Computed values

NiFeMn2 (P4/mmm, no. 123) | WC | D(E) averaged from about 0.2 eV below to about 0.2 eV above E_F: 0.994 states/eV per atom | spin polarisation near the Fermi level: 35.17 % | largest single-site spin moment (m_max): 3.369 μ_B
MoNbN2 (Pmm2, no. 25) | GGA-PBE | D(E) averaged from about 0.2 eV below to about 0.2 eV above E_F: 0.407 states/eV per atom